First-principles data

Formula; Symmetry; Functional; Mean atomic volume [Å^3/atom]
TaMnNi2; P4/mmm; DFT (r2SCAN); 12.5
ZnLi3; Fm-3m; DFT (r2SCAN); 16.5
NiTa2Si2; P4/mbm; TM; 14.1
Mo6AlNb; P4/mmm; DFT (PBEsol); 15.5